DFT results

yttrium aluminum silicide Y3AlSi2 in Pnma by DFT-r2SCAN -> enthalpy of formation -0.7 eV/atom
Mg2ZrCo intermetallic in P4mm by DFT-r2SCAN -> enthalpy of formation -0.1 eV/atom
C14H11NO2 in P-1 by r2SCAN+rVV10 -> enthalpy of formation -0.2 eV/atom
BaNi2In9 intermetallic in P6/mmm by DFT-r2SCAN -> enthalpy of formation -0.3 eV/atom
tantalum molybdenum sulfide Ta2MoS6 in C2/m by r2SCAN+rVV10 -> enthalpy of formation -1.1 eV/atom
LaRuSbO6 in P312 by DFT-r2SCAN -> enthalpy of formation -2.1 eV/atom
Ca3Pd2Ga7 intermetallic in R-3m by DFT-r2SCAN -> enthalpy of formation -0.6 eV/atom
C13H14AgBF4N2S2 in P-1 by r2SCAN+rVV10 -> enthalpy of formation -0.4 eV/atom
Ta4CoNi intermetallic in P4/mcc by DFT-r2SCAN -> enthalpy of formation -0.2 eV/atom
C10H10ClNO3 in P21 by r2SCAN+rVV10 -> enthalpy of formation -0.3 eV/atom
Zr2TcTl intermetallic in P4/mmm by DFT-r2SCAN -> enthalpy of formation -0.3 eV/atom
magnesium zinc manganese oxide MgZnMn2O6 in R3 by r2SCAN+U -> enthalpy of formation -2.1 eV/atom